CsAuHg (space group Imm2) by r2SCAN+rVV10 -> formation energy from the elements -0.2 eV/atom
Cs2TcI6 (space group Fm-3m) by DFT (r2SCAN) -> formation energy from the elements -1.0 eV/atom
Cs2PtBr5 (space group P4/mmm), no spin by r2SCAN+rVV10 -> formation energy from the elements -1.3 eV/atom
RbGeIO6 (space group P312) by r2SCAN+rVV10 -> formation energy from the elements -1.2 eV/atom
Na2CoCl4 (space group Pnma) by r2SCAN+U+rVV10 -> formation energy from the elements -1.6 eV/atom
KLaRu2O6 (space group R32) by DFT (r2SCAN) -> formation energy from the elements -1.9 eV/atom
Sc2AlCrO6 (space group R3) by r2SCAN+U -> formation energy from the elements -3.4 eV/atom
RbMnHfF7 (space group Cmcm) by r2SCAN+U -> formation energy from the elements -3.6 eV/atom
BeSi2N2Br4 (space group P21) by DFT (r2SCAN) -> formation energy from the elements -1.1 eV/atom
CsVF3 (space group P63/mmc) by r2SCAN+U+rVV10 -> formation energy from the elements -3.0 eV/atom
Li2CaSiO4 (space group I-42m) by r2SCAN+rVV10 -> formation energy from the elements -3.0 eV/atom
Th7Rh3 (space group P63mc) by DFT (r2SCAN) -> formation energy from the elements -0.6 eV/atom [measured: formation enthalpy -0.7849 eV/atom (hexagonal, 298 K)]
KHSO4·H2O (space group P1) by r2SCAN+rVV10 -> formation energy from the elements -1.5 eV/atom
Sc4Sb2O (space group I4/mmm) by DFT (PBE) -> formation energy from the elements -1.4 eV/atom
LaB3O6 (space group Cc) by DFT (r2SCAN) -> formation energy from the elements -2.9 eV/atom
K2CoZrO4 (space group I-4) by r2SCAN+U -> formation energy from the elements -2.3 eV/atom
YSnF7 (space group P21) by DFT (r2SCAN) -> formation energy from the elements -3.5 eV/atom
YPdGe2 (space group Cmcm) by DFT (r2SCAN) -> formation energy from the elements -0.8 eV/atom
LiTlO2 (space group I41/amd) by r2SCAN+rVV10 -> formation energy from the elements -1.3 eV/atom
Cr2F7 (space group Imma) by DFT (r2SCAN) -> formation energy from the elements -2.9 eV/atom
LiBH4 (space group P63mc) by DFT (r2SCAN) -> formation energy from the elements -0.3 eV/atom [measured: LiBH4 (Pnma): formation enthalpy -186.6 kJ/mol, or -0.3223 eV/atom (298 K)]
Na3CO2I3 (space group Cmcm) by DFT (PBE) -> formation energy from the elements -1.3 eV/atom
CuB6S3 (space group P-1), spin-restricted by DFT (PBE) -> formation energy from the elements -0.2 eV/atom
ScCrFeSi2 (space group P42/mmc) by DFT (r2SCAN) -> formation energy from the elements -0.5 eV/atom